Simulation summary

wolframite-type WFeO₄ by r2SCAN0 (remark: in its own antiferromagnetic order) -> net moment 0.0 μB/atom
tetragonal ZnSb₂O₆ (P4₂/mnm) by rVV10 -> lattice constant a 4.762 Å, lattice constant c 9.511 Å; vs lab value: a = 4.66, c = 9.24 Å (tetragonal)
orthorhombic MgBaF₄ (Cmc2₁) by PBE+D3 -> isotropic shear modulus 30.1 GPa, isotropic Young's modulus 77.2 GPa, isotropic Poisson's ratio 0.281, elastic constant C11 132 GPa, elastic constant C12 35.0 GPa, elastic constant C13 63.6 GPa; vs lab value: shear modulus 33.18 GPa (orthorhombic, 293 K, Hill average of single-crystal constants, ultrasonic pulse), Poisson's ratio 0.269 (orthorhombic, 293 K, Hill average of single-crystal constants, ultrasonic pulse)
antigorite m = 17 (Mg₄₈Si₃₄O₁₄₇H₆₂) by PBE0 -> energy of formation -2.4 eV/atom; vs lab value: formation enthalpy -70942 kJ/mol (antigorite, 298 K, natural sample A, slight iron content, drop solution calorimetry)